Simulation summary

Calculations on a Ga atom (bonded to 4 O at 1.81 to 1.86 Å) in amorphous InGaZnO4 (cooled at 270 K/ps) (defect-free, quenched sample 6) with LAK on r2SCAN geometries (remark: such values missed their lab check; a learned potential made the glass) yield a quadrupole coupling C_Q of ⁷¹Ga of 15.3 MHz.
Calculations on a Ga atom (bonded to 4 O at 1.80 to 1.90 Å) in amorphous Ga2O3 (defect-free, quenched sample 1) with LAK on r2SCAN geometries (remark: such values missed their lab check; a learned potential made the glass; the sign means little, as η is near 1) yield a quadrupole coupling C_Q of ⁷¹Ga of 20.5 MHz.